Calculated properties

As$_{2}$OS$_{2}$ (P4/nmm) was studied in HISS (remark: doubtful: the k-points may have missed a band edge, or a crossing of bands), where its computed lowest direct band-gap energy E$_{dir}$ equals 0.244 eV.